DFT results

1. Sc2Ni3Zn (space group P63/mmc), (10-10) surface, 12.9 Å film: HSE06 density of states within about 0.2 eV of the Fermi level 0.491 states/eV per atom
2. FeCo3Pt (space group P21/m), (010) surface, 3.6 Å film: r2SCAN density of states within about 0.2 eV of the Fermi level 0.737 states/eV per atom, spin polarisation near the Fermi level -54.53 %, largest spin moment on one atom 3.257 μB
3. RbLiCrO4 (space group P31c), F replacing O (F_O) (5-fold site), 1/24 substitution: RS-DDH net spin moment of the cell 1 μB, largest spin moment on one atom 1.016 μB
4. Y8Sb3Te4 (space group C2/m), Se replacing Te (Se_Te) (site 3 of 3), 1/8 substitution: LDA density of states within about 0.4 eV of the Fermi level 0.491 states/eV per atom
5. SnGe4Se2Te3 (space group R3m): PBEsol computed gap between filled and empty levels 0.065 eV
6. Mn2Rh3Sb (space group P-3m1), (10-10) surface, 11.3 Å film: r2SCAN (remark: doubtful: it includes the strain energy of another functional's geometry) surface energy 1.76 J/m²
7. Sc6NiGa2 (space group P-62m), neutral vacant Sc site (Va_Sc) (13-fold site), supercell size: 27 atoms, reference: pure elements: PET-OMat-S (machine-learned potential) formation energy 1.89 eV
8. LiZnCl3 (space group C2/m), 2D slab, layer count 2: HSE06+D3 computed band gap 6.10 eV